Calculated properties

4H-SiC in P63mc, P on Si's site next to interstitial O, 4H polytype, charge 0, spin 1/2, on the hexagonal site of Si, about Cs symmetry, nucleus: C with 1 P at 1.81 Å and 3 Si at 1.90 Å, 1.81 Å from the atom with the most spin, mean of 2 alike by DD-PBE0 on HSE06 geometries (remark: this charge is never the stable one) => A_iso(¹³C) 55.3 MHz, b(¹³C) (where A∥ = a + 2b) 3.24 MHz, local spin population from Voronoi analysis 0.054 electrons
diamond (C), substitutional chlorine impurity, charge 0, spin 3/2, about C2v symmetry, nucleus: C with 3 C at 1.47 to 1.51 Å and 1 Cl at 1.73 Å, 3.03 Å from the atom with the most spin, mean of 2 alike by DD-PBE0 on HSE06 geometries (remark: the ground state is unsure) => A_iso(¹³C) 44.3 MHz, b(¹³C) (where A∥ = a + 2b) 11.5 MHz, local spin population from Voronoi analysis 0.285 electrons